Calculated properties

## Cs2UMo3O12 (P2/c)
r²SCAN+U shifted to the HSE06 gap results
refractive index for 589 nm light polarised parallel to the c-axis: 2.11
n(589 nm) for E ⊥ bc: 2.34
refractive index at 589 nm for light polarized along b: 2.67

## LaCu2SiP (I4mm, #107)
DFT-r2SCAN results
mean imaginary part of the interband dielectric function from 800 to 2500 nm: 19

## niobium trisulfide-HP
r²SCAN+rVV10 results
elastic shear modulus: 30.4 GPa
Young's modulus: 75.0 GPa
Poisson ratio: 0.23
crystallographic density Dx: 4.16 g cm⁻³
hydrostatic bulk modulus: 40.5 GPa
universal anisotropy factor AU: 2.2
experiment: NbS3 (distorted ZrSe3 type, P-1): density = 4.143 g/cm³

## Ca2NiAsO6 (P21/m, #11)
r²SCAN+U results
As quadrupolar coupling constant CQ (absolute value): 79.3 MHz
highest ν_NQR(As): 43.0 MHz

## Sc3HfNi8 (R3m, #160)
DFT-r2SCAN results
ε2 at 3 eV excluding the intraband (Drude) term: 12
ε2 at 5 eV excluding the intraband (Drude) term: 7.8

## BaLa2Zn6 (P6/mmm, #191)
DFT-r2SCAN results
electronic DOS at the Fermi energy: 0.87 per eV per atom

## Zr4Sn (Imma, #74)
DFT-r2SCAN results
electronic DOS at the Fermi energy: 0.88 per eV per atom

## MgCoGe (P4/nmm, #129)
DFT-r2SCAN results
remark: metallic, and in good metals electrons carry most of the heat
carrier thermal conductivity at 300 K according to the Wiedemann–Franz law: 43 W m⁻¹ K⁻¹
bulk modulus divided by modulus of rigidity: 1.56
speed of longitudinal sound waves: 5.37 km/s
transverse sound velocity: 3.16 km/s
mean acoustic wave velocity: 3.50 km/s
characteristic Debye temperature Θ: 422 K
lower limit of lattice thermal conductivity: 1.1 W m⁻¹ K⁻¹